α-cristobalite SiO2(101) with 2.4 OSiMe3 and 2.4 OH per nm², band of the Si-O stretch of OH bonded to Si (mixed with the motion of the slab's own bonds; one mode per cell) at the reacting site before the step O-H* + SiMe3(NMe2) → O-SiMe3* + HNMe2, 1.6 nm² cell by r2SCAN+rVV10 (remark: such values missed their lab check in r2SCAN+rVV10; one of several forms of this termination) => harmonic normal-mode frequency 957 cm^-1, harmonic frequency ω of the deuterated analog (D for H) 935 cm^-1